Calculated properties

Q: What does DFT-r2SCAN give for TlFeB2O6 (R-3) (on the lattice of InFeB2O6) (remark: without LO-TO splitting)?
A: The ω_max(Γ) is 1260 cm^-1.